Calculations on scandium monoselenide (ScSe) (space group P6̄m2) with hybrid DFT (HSE06) yield a DOS near E_F (about ±0.2 eV) of 1.114 states/eV per atom and an average electron speed at the Fermi level of 2.986 10⁵ m/s.

Calculations on the (11-20) surface of CaPtGa (space group P-6m2) (4.3 Å film) with DFT (PBEsol) (remark: doubtful) yield a DOS near E_F (about ±0.2 eV) of 0.505 states/eV per atom.

Calculations on the (110) surface of MgRuCoSi (space group F-43m) (6.2 Å film) with DFT (PBEsol) yield a DOS near E_F (about ±0.2 eV) of 1.144 states/eV per atom.

Calculations on the (001) surface plane of WMo₂Si₆ (space group Fmmm) (6.8 Å film) with r²SCAN+SOC yield a DOS near E_F (about ±0.2 eV) of 0.549 states/eV per atom.

Calculations on the (101̄0) surface plane of Mg₂Ir₃Sb (space group P3̄m1) (15.3 Å film) with rev-vdW-DF2 yield a DOS near E_F (about ±0.2 eV) of 0.380 states/eV per atom.

With DFT (PBEsol), we obtain for the (010) surface of BaPt2InSn (space group P21/m) (4.7 Å film) a DOS near E_F (about ±0.2 eV) of 0.486 states/eV per atom.

With HSEsol, we obtain for the (110) surface of Mo4Cr5 (space group I4/mmm) (12.6 Å film) a DOS near E_F (about ±0.2 eV) of 0.555 states/eV per atom.

With DFT (r2SCAN), we obtain for the (100) surface plane of Mg₂Ru₂P (space group P4/mbm) (9.0 Å film) a DOS near E_F (about ±0.2 eV) of 0.381 states/eV per atom.

With HSE12s, we obtain for the (010) surface plane of HfNb₂Sn (space group P2₁/m) (7.2 Å film) a DOS near E_F (about ±0.2 eV) of 0.930 states/eV per atom.

Calculations on InGaTe (space group P3m1) with DFT (LDA) yield a DOS near E_F (about ±0.2 eV) of 0.317 states/eV per atom and an average electron speed at the Fermi level of 7.963 10⁵ m/s.

With DFT (r2SCAN), we obtain for CoPt₂Cu (space group R3̄m) a DOS near E_F (about ±0.2 eV) of 0.733 states/eV per atom, an average electron speed at the Fermi level of 4.922 10⁵ m/s, a spin polarisation near the Fermi level of -53.21 % and a maximum site-projected spin moment of 2.103 Bohr magnetons.

With HSEsol, we obtain for a (11-20) film of Sc2InS (about 9 Å thick (on the ordered crystal's own axes), with Se for the outermost S) a DOS near E_F (about ±0.2 eV) of 0.497 states/eV per atom.

Calculations on the (100) surface plane of FePt₄ (space group I4/m) (12.2 Å film) with hybrid DFT (HSE06) yield a DOS near E_F (about ±0.2 eV) of 0.559 states/eV per atom, a spin polarisation near the Fermi level of -47.20 % and a maximum site-projected spin moment of 3.794 Bohr magnetons.

Calculations on the (0001) surface plane of ZrTi₂Ni₉ (space group R3̄m) (18.7 Å film) with r²SCAN+SOC yield a DOS near E_F (about ±0.2 eV) of 0.361 states/eV per atom.

With hybrid DFT (HSE06), we obtain for the (0001) surface plane of Hf₃ZrIn₃ (space group P6₃/m) (12.5 Å film) a DOS near E_F (about ±0.2 eV) of 0.569 states/eV per atom.

With r²SCAN+SOC, we obtain for the (110) surface of Ta3MoSi2 (space group Fmm2) (8.7 Å film) a DOS near E_F (about ±0.2 eV) of 0.567 states/eV per atom.

With DFT (PBEsol), we obtain for Hf₂MnRh (space group P4/mmm) a DOS near E_F (about ±0.2 eV) of 0.277 states/eV per atom, a modulus of rigidity (Hill average) of 80.71 GPa, an E_Hill of 212.4 GPa, an elastic tensor component C11 of 334.1 GPa, an elastic tensor component C12 of 113.4 GPa and an elastic tensor component C13 of 124.3 GPa.

With DFT (LDA), we obtain for Pd₄NiIn₅ (space group P4/mmm) a DOS near E_F (about ±0.2 eV) of 0.369 states/eV per atom.

Calculations on the (100) surface plane of FeIr₂Rh (space group I4/mmm) (5.7 Å film) with DFT (r2SCAN) yield a DOS near E_F (about ±0.2 eV) of 1.118 states/eV per atom, a spin polarisation near the Fermi level of -15.61 % and a maximum site-projected spin moment of 3.395 Bohr magnetons.

With DFT (r2SCAN), we obtain for the (100) surface plane of LaRuFeP₂ (space group I4̄m2) (5.9 Å film) a DOS near E_F (about ±0.2 eV) of 0.812 states/eV per atom.

With MVS, we obtain for Nb₂Te₃ (space group C2/m) a DOS near E_F (about ±0.2 eV) of 0.584 states/eV per atom.

Calculations on the (112̄0) surface plane of TiPd₄Al₃ (space group R3̄m) (10.9 Å film) with r²SCAN+SOC yield a DOS near E_F (about ±0.2 eV) of 0.566 states/eV per atom.

Calculations on the (100) surface of CaInAs (space group P4/nmm) (12.5 Å film) with r²SCAN+SOC yield a DOS near E_F (about ±0.2 eV) of 0.288 states/eV per atom.

With DFT (PBEsol), we obtain for a (11-20) film of ZrTa2WC4 (about 8 Å thick) a DOS near E_F (about ±0.2 eV) of 0.462 states/eV per atom.

With DFT (r2SCAN), we obtain for the (110) surface plane of Zr₃In₂Al (space group P4/mmm) (6.5 Å film) a DOS near E_F (about ±0.2 eV) of 1.015 states/eV per atom.

With DFT (PBEsol), we obtain for the (112̄0) surface plane of LaFe₂Si (space group R3m) (3.9 Å film) a DOS near E_F (about ±0.2 eV) of 1.078 states/eV per atom, a spin polarisation near the Fermi level of -27.12 % and a maximum site-projected spin moment of 1.872 Bohr magnetons.

Calculations on the (001) surface plane of YNi₄P₂ (space group P4₂/mnm) (7.1 Å film) with DFT (PBEsol) yield a DOS near E_F (about ±0.2 eV) of 0.929 states/eV per atom.

With vdW-DF-cx, we obtain for K3Sb2 (space group C2/c) a DOS near E_F (about ±0.2 eV) of 0.786 states/eV per atom.

Calculations on the (11-20) surface of Y4N3 (space group R-3m) (5.2 Å film) with DFT (r2SCAN) yield a DOS near E_F (about ±0.2 eV) of 0.677 states/eV per atom.

Calculations on LuPb₂ (space group I4/mmm) with hybrid DFT (HSE06) yield a DOS near E_F (about ±0.2 eV) of 0.708 states/eV per atom and an average electron speed at the Fermi level of 8.029 10⁵ m/s.

Calculations on the (11-20) surface of Sc4RhInGa2 (space group R-3m) (7.1 Å film) with DFT (PBEsol) yield a DOS near E_F (about ±0.2 eV) of 0.880 states/eV per atom.

With HISS+SOC, we obtain for the (110) surface plane of MgY₂Au (space group P4/mmm) (7.8 Å film) a DOS near E_F (about ±0.2 eV) of 0.727 states/eV per atom.